First-principles data

| formula | system | theory | remark | result |
|---|---|---|---|---|
| gaseous SbH2Et⁻ | doublet, anion of: ethyldihydridoantimony | ωB97X-D3(BJ) | the ion is at best metastable | maximum integrated Hirshfeld spin density on one terminal H atom directly bound to the central Sb 0.15; Hirshfeld spin population on the ethyl ligand 0.28 |
| gaseous SbH2(NHMe)⁻ | doublet, anion of: dihydrido(methylamido)antimony | ωB97X-D3(BJ) | the ion is at best metastable | maximum integrated Hirshfeld spin density on one terminal H atom directly bound to the central Sb 0.10; Hirshfeld spin population on the methylamido ligand 0.27 |